Computed values

With DD-PBE0 on HSE06 geometries, we obtain for a vacancy of Ga in wurtzite GaN in P63mc (charge 0, spin 3/2, about C3v symmetry, nucleus: Ga with 4 N at 1.94 to 1.96 Å, 4.93 Å from the atom with the most spin) an e²qQ/h for ⁶⁹Ga of 4.03 MHz and a Voronoi atomic spin population ρ of -0.001 electrons.

With DD-PBE0 on HSE06 geometries, we obtain for a Ga vacancy complexed with O-site F in β-Ga2O3 (charge 0, spin 1, on the Ga site with 4 O at a mean 1.84 Å and the O site with 3 Ga at a mean 1.91 Å, about C1 symmetry, nucleus: Ga with 6 O at 1.89 to 2.03 Å, part of the defect, 3.69 Å from the atom with the most spin) an e²qQ/h for ⁶⁹Ga of 17.5 MHz and a Voronoi atomic spin population ρ of -0.011 electrons.